Computed values

We ran BEEF-vdW on rescaled rev-vdW-DF2 geometries on a single Al-for-Mo substitution 2.4 Å deep in the Si-terminated (10-11) slab of hexagonal MoSi2 (remark: the same calculation in rev-vdW-DF2 missed its lab check on pure metals) and found that its substitutional energy of Al at the Mo site (μ_Al and μ_Mo from the pure solids) is 2.44 eV and its impurity segregation energy, E(this site) − E(same site type 4.6 Å deep) is -0.50 eV. We ran r2SCAN+rVV10 on rescaled rev-vdW-DF2 geometries on stepped Mo(321) with one Mo atom at a depth of 2.3 Å replaced by Mg (remark: the same calculation in rev-vdW-DF2 missed its lab check on pure metals) and found that its substitutional energy of Mg at the Mo site (μ_Mg and μ_Mo from the pure solids) is 0.95 eV and its impurity segregation energy, E(this site) − E(same site type 4.0 Å deep) is 0.10 eV. We ran RPBE on rescaled rev-vdW-DF2 geometries on S in place of one Ti atom 1.0 Å below the Si-terminated C54-TiSi2(111) surface (axes a < b < c, S relaxes off the site) (remark: the same calculation in rev-vdW-DF2 missed its lab check on pure metals; the clean surface is partly reconstructed; metastable, as the impurity lies lower away from the site) and found that its substitution energy ΔE_sub (S reservoir: H2S gas minus H2, Ti reservoir: solid Ti) is 1.67 eV and its impurity segregation energy, E(this site) − E(same site type 4.7 Å deep) is -2.54 eV. When W in place of one Rh atom in the top plane of the Rh(110) surface is calculated with RPBE on rescaled rev-vdW-DF2 geometries (remark: the same calculation in rev-vdW-DF2 missed its lab check on pure metals), the substitutional energy of W at the Rh site (μ_W and μ_Rh from the pure solids) is -0.32 eV and the impurity segregation energy, E(this site) − E(same site type 5.2 Å deep) is 0.76 eV. We ran BEEF-vdW on rescaled rev-vdW-DF2 geometries on stepped Ru(10-15) with one Ru atom at a depth of 2.3 Å replaced by Hf (remark: the same calculation in rev-vdW-DF2 missed its lab check on pure metals) and found that its substitutional energy of Hf at the Ru site (μ_Hf and μ_Ru from the pure solids) is -1.18 eV and its impurity segregation energy, E(this site) − E(same site type 3.9 Å deep) is -0.23 eV. When substitutional H at the Si site 4.9 Å below the Ni/Si-terminated NiSi(111) surface (axes b < a < c, H sits at the side of the vacancy, whose formation is included) is calculated with BEEF-vdW on rescaled rev-vdW-DF2 geometries (remark: the same calculation in rev-vdW-DF2 missed its lab check on pure metals), the substitution energy (H taken from gaseous ½ H2, Si returned to solid Si) is 1.67 eV. When Pd in place of one Ir atom 4.4 Å below the Ir(111) surface is calculated with BEEF-vdW on rescaled rev-vdW-DF2 geometries (remark: the same calculation in rev-vdW-DF2 missed its lab check on pure metals), the substitutional energy of Pd at the Ir site (μ_Pd and μ_Ir from the pure solids) is 0.48 eV. When O in place of one Co atom 0.9 Å below the Co/Si-terminated CoSi(100) surface (O relaxes off the site) is calculated with BEEF-vdW on rescaled rev-vdW-DF2 geometries (remark: the same calculation in rev-vdW-DF2 missed its lab check on pure metals; the clean slab may be magnetic), the substitution energy E_sub with μ_O = E(H2O) − E(H2) in the gas phase and μ_Co from FM bulk Co is 0.68 eV.